## PbCePa2O8 (space group I-4m2, No. 119)
r2SCAN shifted to the HSE06 gap results
calculated onset energy in excess of the band gap Eg: 0.25 eV
optical absorption edge at 10 μm⁻¹ (direct transitions only): 3.29 eV
direct absorption coefficient at 589 nm: 5.2 per μm
η_max of an ideal 0.5 μm thick solar cell (direct transitions only): 25.2 %

## Rb3YPu2S6 (space group C2/m, No. 12)
r2SCAN+rVV10 shifted to the HSE06 gap results
calculated onset energy in excess of the band gap Eg: 0.05 eV
optical absorption edge at 10 μm⁻¹ (direct transitions only): 3.43 eV
direct absorption coefficient at 589 nm: 0.00 per μm
η_max of an ideal 0.5 μm thick solar cell (direct transitions only): 7.9 %